weberite-type Y3TaO7 (C2221), (001)-plane biaxial strain: +3% | MACE-MPA-0 (machine-learned potential) | energy relative to the unstrained cell 16.17 meV/atom | mean in-plane stress, positive in tension 6.161 GPa